[GGA-PBEsol] Sn₂SiGeO₈ in No. 71: mean distance from Si to its 6 nearest neighbours = 1.837 Å